At the optB88-vdW//rev-vdW-DF2 level, bond cleavage in CH₃OH* to yield CH₃O* and H* on Ru(101̄5) with an acetylacetonate adlayer of 1.8 ligands nm⁻² (1.69 nm² cell, acac: acetylacetonate) (remark: the same calculation in rev-vdW-DF2 missed its lab check on clean surfaces' barriers; the barrier may be too high, as the path starts above the reactants' lowest state) shows an ETS − EIS, with the adsorbed reactant as initial state of 1.16 eV and a reverse reaction barrier with respect to separately adsorbed products of 1.72 eV.
According to rev-vdW-DF2, the reaction Co(tmeda)(C2H4)* → Co(tmeda)* + C2H4* on Co(0001) (tmeda: tetramethylethylenediamine) (remark: this method missed its lab check) has an ETS − EIS, with the adsorbed reactant as initial state of 0.05 eV.